DFT results

We ran rev-vdW-DF2//r²SCAN+rVV10 on atomic N adsorbed on fluorinated wurtzite ZnO(10-10), with 11.9 F per nm² (coverage 0.75 per nm²) (remark: not checked against measurements; the surface is metastable, as it has a lower form; a bond of the surface opens) and found that its Ead (negative values indicate attraction to the surface) is -2.04 eV and its adsorption energy E_ads, with ½ E(N₂) as the adsorbate reference is 3.12 eV.

We ran HSE06-D3//r²SCAN+rVV10 on CoCp2 adsorbed on bare amorphous InGaZnO4 (molecularly adsorbed at 0.86 per nm²) (remark: not checked against measurements; the gap nearly closes, so it's sensitive to the cell and method; one small patch, and a learned potential made the glass) and found that its Ead (negative values indicate attraction to the surface) is -1.55 eV.

We ran rev-vdW-DF2 on Mo(CH2CHCH2)Cp(CO)2 adsorbed on Mo(111) (remark: this method missed its lab check; some starts fell apart, so it may be short-lived) and found that its adsorption energy, with more negative values meaning stronger binding is -3.90 eV and its formation energy referenced to solid Mo and gas-phase CH₄, H₂O and H₂ is 8.60 eV.

We ran r²SCAN+rVV10 on HfBr₄ on H-terminated diamond(100)-(2×1), one H per dimer atom (molecularly adsorbed at 0.99 per nm²) (remark: not checked against measurements) and found that its Ead (negative values indicate attraction to the surface) is -0.45 eV.